Simulation summary

1. Hf2RhPdSnAs (space group No. 160), (01-15) facet: r2SCAN (remark: may be polar) surface formation energy 1.88 J/m2
2. CaCo2Ge2 (space group No. 139): r2SCAN formation energy from the elements -0.40 eV atom⁻¹